formula & system & method & remark & quadrupole coupling C_Q of ⁷¹Ga [MHz] \\
\hline
underdense amorphous InGaZnO4 of density 5.53 g/cm³ & Ga atom (bonded to 4 O at 1.81 to 1.89 Å), defect-free, quenched sample 8 & HSE06 on r2SCAN geometries & such values missed their lab check; a learned potential made the glass & -17.2 \\